## Ca2MgS3 [P-3m1]
evGW0@r²SCAN results
theoretical band gap: 4.70 eV

## CsZnI3 [Cmc2_1]
PBEsol+D3(BJ) results
remark: doubtful: it relaxed to a cell whose proportions differ from the given one's by over 8%
theoretical band gap: 2.80 eV

## Li3NbV2Co3Al3 [Imm2]
PBEsol results
transverse speed of sound in a polycrystal: 4.222 km/s
elastic Debye temperature: 608.0 K

## CsPbInCl6 [P312], -2.4% uniaxial strain along [11-20]
MS1 results
volume: 37.9 Å³ per atom